Calculated properties

[PET-OMat-S (machine-learned potential)] TiCr2TeS5 (Cm, No. 8) (remark: doubtful: it includes the strain energy of another functional's geometry): ΔE_mix vs. C2/m TiCr2Te6 and C2/m TiCr2S6 = -38.05 meV per atom
[DFT (r2SCAN)] LaAu4AgGa2 (R-3m), Cd substituting for Ag, 1 in 4: D(E) averaged from about 0.4 eV below to about 0.4 eV above EF = 0.344 states/eV per atom
[DFT (PBEsol)] Hf2TiCrN4 (I-4m2, No. 119), (100) facet, 6.6-Å-thick slab: workfunction = 2.86 eV
[DFT (PBEsol)] GdNiBi (F-43m), neutral Ni interstitial, 24-atom cell, from the pure elements: formation energy E_f = 1.30 eV
[DFT (r2SCAN)] Ta3Mo (P2_1/m, No. 11), (010) facet, 6.9-Å-thick slab: surface energy σ = 2.75 J m-2
[hybrid DFT (HSE06)] Sc3Rh2Ag (P4/mmm, No. 123), (110) facet, 9.0-Å-thick slab: workfunction = 3.81 eV
[PET-OMAD-S (machine-learned potential)] Ti5Mo3 (P4/mmm, No. 123), (110) facet, 4.5-Å-thick slab: surface energy σ = 2.07 J m-2
[r2SCAN+D3(BJ)-ATM] GaAl5P2As4 (P3m1, No. 156), neutral Al vacancy (V_Al) (site 2 of 5), periodic cell with 48 atoms (remark: doubtful: the moment doesn't fit the electron count, so bands are partly filled on this k-mesh): calculated max. energy gap near EF = 1.041 eV, calculated E_LUMO − E_HOMO = 0.000 eV
[DFT (PBEsol)] SrPt2SnAs (P2_1/m, No. 11), (010) facet, 4.5-Å-thick slab: D(E) averaged from about 0.2 eV below to about 0.2 eV above EF = 0.408 states/eV per atom
[HSE12s] Ta2VW3 (P4/mmm, No. 123), (110) facet, 4.5-Å-thick slab: calculated bandgap energy = 0.00 eV
[DFT (PBEsol)] Zr3CoGe2 (Pnma), (100) surface, 5.3 Å film: D(E) averaged from about 0.2 eV below to about 0.2 eV above EF = 1.020 states/eV per atom
[rev-vdW-DF2] Cd3InGaO6 (R3m) (remark: doubtful: it includes the strain energy of another functional's geometry): E_form = -1.44 eV per atom